First-principles data

| crystal | space group | functional | frequency of the lowest Γ-point optical mode [1/cm] | highest zone-centre vibrational frequency including the LO shift [1/cm] | mean polar phonon frequency [1/cm] |
|---|---|---|---|---|---|
| BiGa2Se4 | P4/nnc | r²SCAN+rVV10 | 31 | 296 | 91 |